DFT results

compound & case & theory & remark & O 1s BE shift (initial state only) vs. mean O BE of the defect-free film [eV] & O 1s binding energy shift in the initial-state approximation, relative to the same atom without the defect [eV] \\
\hline
amorphous InGaZnO$_4$ generated with a cooling rate of 3 K/ps & O atom (bonded to 2 In and 1 Zn; 3.41 Å from the defect) at an O vacancy (charge 0; the missing O was bonded to 2 Ga and 2 Zn; nearest metals Ga at 1.5 Å, Zn at 1.8 Å, Zn at 1.9 Å, Ga at 2.4 Å and Zn at 3.5 Å) & r²SCAN & not checked against measurements; a learned potential made the glass; with the core hole its sign may differ & -0.50 & -0.07 \\